One Ne atom in bond-switching model of amorphous SiO2 at normal density was studied in r2SCAN on r2SCAN+rVV10 geometries (remark: the same calculation in r2SCAN+rVV10 missed its lab check on average over such films; the glass is a bond-switching model; in some cells the top is approximate, as no saddle converged), where its median percolation barrier for permeation through 5 glass cells, each measured from the free gas equals 0.21 eV and its diffusion energy barrier ΔE_diff (top of the easiest pathway through the glass, with the lowest-energy site as zero), median value for 5 cells equals 0.28 eV.